Calculated properties

According to r²SCAN, hexagonal Ni12Ho2As7 in P-6 has an average volume per atom of 13.5 Å³ per atom.